Computed values

Compound & System & Method & Remark & lg of the substrate-to-substrate uptake rate ratio, Ru(0001) divided by SiO$_2$, T = 150 °C & lg of the substrate-to-substrate uptake rate ratio, Ru(0001) divided by SiO$_2$, T = 250 °C \\
\hline
clean (0001) surface of ruthenium in comparison with amorphous SiO$_2$ bearing 4.1 OH per square nanometer & initial uptake of pentakis(dimethylamido)tantalum after the inhibitor (dimethylamino)trimethylsilane (100 Pa; a full layer wherever it stays), under 10 Pa of precursor & transition-state theory on r2SCAN+rVV10 (no better than guessing on published processes) & this method missed its lab check on sticking probabilities; first steps on ideal surfaces, not a film's selectivity; one patch of a glass that a learned potential made; the slab has a lower form; this approach missed its lab check on selectivity; uptake on Ru(0001) may be too high; uptake on SiO2 may be too high & 30.7 & 24.6 \\